Simulation summary

cubic HfN (hafnium mononitride) (Fm-3m, cubic), O at a vacancy trap on the N sublattice, O neighboring 6 Hf, incl. N vacancy formation, μ_O from H2O with H2 as product, μ_N from pure N
functional: PBEsol on rescaled r²SCAN geometries
remark: not checked against measurements
solution energy (without zero-point energy): 1.72 eV
solution energy (with zero-point energy from r2SCAN): 1.48 eV